Calculated properties

We ran r2SCAN meta-GGA on S on O's site in rutile SnO2 (space group P42/mnm) (charge 0, atom: Sn with 5 O at 1.94 to 2.12 Å and 1 S at 2.31 Å, 2.3 Å from the defect) and found that its Sn Bader charge q (ground state) is 2.46 e and its Δq_Bader(Sn) relative to the pristine bulk is -0.12 e. We ran HSE06 + Boltzmann transport with a constant relaxation time on aurostibite (AuSb2) (relaxed using the r2SCAN functional) (remark: the same calculation in r2SCAN missed its lab check on Hall coefficients for a constant mean free path) and found that its ordinary RH at 295 K (low-field limit, negative if electron-like) is -2.67 ×10⁻¹⁰ m³/C. We ran transition-state theory on r2SCAN+rVV10 on the reaction [C2H3O2]* + CoCp2 → C5H5* + [C2H3O2]Co(C5H5) (CoCp2 = bis(cyclopentadienyl)cobalt) at a full inhibitor layer of acetic acid (bound by AcOH + OH* → C2H3O2* + H2O; 3.4 per nm²), less one molecule per cell, on a-SiO2 (4.1 OH/nm²) (supercell area 1.45 nm², p_gas = 10 Pa) (remark: not checked against measurements; a higher saddle may lie on the way; from a constrained structure, not a true saddle; one patch of a glass that a learned potential made; the slab has a lower form; with estimated vibrations) and found that its log10(r_net / s⁻¹) per site at 150 °C, competing reactions neglected is -19.8, its log10(r_net / s⁻¹) per site at 250 °C, competing reactions neglected is -16.3 and its log10(r_net / s⁻¹) per site at 350 °C, competing reactions neglected is -13.8. We ran LAK on r2SCAN geometries on an O atom (bonded to 2 In, 1 Ga and 1 Zn; 3.22 Å from the defect) at an O vacancy holding one H (charge -1; as H on metal; the missing O was bonded to 3 In and 1 Ga; nearest metals Ga at 1.6 Å, In at 2.2 Å, In at 2.4 Å, In at 2.5 Å and Ga at 3.4 Å) in non-crystalline In–Ga–Zn oxide with [In]:[Ga]:[Zn] = 2:1:2 (remark: such values missed their lab check; a learned potential made the glass; the structure isn't a minimum in HSE06; it may ionize in a larger cell; metals trap two of the electrons, and in HSE06 such forms are almost never as stable as charge +1) and found that its ¹⁷O QCC (C_Q) is 2.12 MHz. When the third transition state in the aqueous cleavage of the B-N bond of B(OH)2-NHBH2 (a cluster model of boron nitride) by water (helped by H3PO4) (3 further explicit waters, etchant at 1 mol/L, associative path; at this point: B-N breaks) is calculated with ωB97M-V/SMD//B3LYP-D4, the Wiberg bond index (WBI) for the B-N bond to the departing group is 0.30, the intrinsic atomic orbital partial charge on the central boron atom is 0.93 e and the leaving-nitrogen IAO charge is -0.76 e. We ran ωB97M-V//r2SCAN+rVV10 with a CCSD(T) cluster correction on the reaction H* + H* → H2(g) (recombinative desorption) at the two atoms of one dimer (Si-H and Si-H) on H-terminated Si(001)-(2×1) under −1.5% in-plane strain (in-plane supercell area 2.29 nm²) (remark: not checked against measurements) and found that its reaction energy with products at infinite separation is 2.28 eV, its E_rxn, adsorbed final state, no desorption is 2.22 eV and its E_des of the gaseous product is 0.06 eV. We ran LAK on r2SCAN geometries on a Zn atom (bonded to 4 O; 3.48 Å from the defect) at an O vacancy holding two H (charge 0; as two H on metals; the missing O was bonded to 2 In, 1 Ga and 1 Zn; nearest metals Ga at 1.7 Å, Zn at 2.1 Å, In at 2.5 Å, In at 2.8 Å and Ga at 2.9 Å) in amorphous InGaZnO4 with a low mass density of 5.53 g cm⁻³ (remark: such values missed their lab check; a learned potential made the glass) and found that its electric quadrupole interaction constant C_Q(⁶⁷Zn) is 24.0 MHz. When Cl on O's site in amorphous In-Zn oxide (In:Zn = 1:1) (at an O site originally bonded to In at 2.08 Å, In at 2.12 Å, In at 2.15 Å, Fermi level at the conduction band minimum, against ½Cl2 and ½O2) is calculated with DD-PBE0 (remark: a learned potential made the glass; not checked against measurements; one site in one model; may include the glass's own relaxation), the energy of formation for charge state -1 is 2.13 eV.